First-principles data

Within r2SCAN+rVV10, the (131) surface of CdZnAs4 (F222) is found to have a surface energy σ of 0.67 J/m^2. Within r²SCAN, RbTlAl2O4 (Pbca) is found to have a V/N of 15.2 Å3/atom. the lithium zirconium tungsten nitride Li2ZrWN4 (Pc) was studied in r2SCAN, for one domain at 0 K, where its abs(d33) equals 26.4 pC/N. Ga4SiTe4 (I-4) was studied in HSEsol (remark: without LO-TO splitting), where its ω_max(Γ) equals 387 cm^-1.